First-principles data

non-crystalline In–Ga–Zn oxide with [In]:[Ga]:[Zn] = 2:1:3, O atom (bonded to 4 Zn; 2.95 Å from the defect) at an O vacancy holding one H (charge +1; as H on metal; the missing O was bonded to 1 In and 2 Zn; nearest metals Zn at 1.8 Å, In at 2.0 Å, Zn at 2.6 Å, Zn at 3.4 Å and Zn at 3.4 Å)
functional: r2SCAN meta-GGA
remark: such values missed their lab check; a learned potential made the glass; the sign means little, as η is near 1
¹⁷O quadrupole coupling C_Q (eQV_zz/h): -1.00 MHz
asymmetry parameter of the nuclear quadrupole interaction: 0.91

Al in place of Si at the coincident-lattice interface between the Si-terminated (111) face of CoSi2 and the (110) face of bcc Ta, one solute per 1.22 nm² of interface, lattice-matched at 5:8 surface cells with a 24.7° twist, mismatch strain of 0.5% and -1.5% taken up by Ta
functional: DFT (PBEsol)
remark: not checked against measurements; an idealized interface, with no sites tried inside the Ta
minimum segregation energy over all sites, relative to a substitutional site in bulk CoSi2 (negative if bound): -0.34 eV

non-crystalline In-Ga oxide of metal composition In:Ga = 1:1, O atom (bonded to 3 In at 2.02 to 2.22 Å), quenched sample no. 5, free of defects
functional: r²SCAN with semicore states
remark: such values missed their lab check; a learned potential made the glass
¹⁷O quadrupole coupling C_Q (eQV_zz/h): 3.29 MHz

solid Fe(C8H18N3)2(tmeda) (C8H18N3 has SMILES CC(C)(C)N=N[N-]C(C)(C)C), molecular crystal, space group C2/c, 2 formula units per primitive cell
functional: PBE0-D4//rev-vdW-DF2
remark: the same calculation in rev-vdW-DF2 missed its lab check on differences between like compounds
magnitude of the static lattice energy (vibrations neglected): 113.6 kJ/mol
latent heat of sublimation at 298 K, estimated by subtracting 2RT from the static energy: 108.6 kJ/mol
dispersion component (D4) of the static energy of sublimation: 133.5 kJ/mol